{"formula": "Ga2MgSe2Te2", "sg": "C2", "case": "under biaxial strain of +1% in the (100) plane", "xc": "r2SCAN", "longest distance from Mg to its first shell of neighbours [Å]": 2.812, "strain normal to the (100) plane [%]": -0.979}
{"formula": "Y2W2S9", "sg": "P-1", "xc": "TASK", "computed smallest direct gap [eV]": 0.885}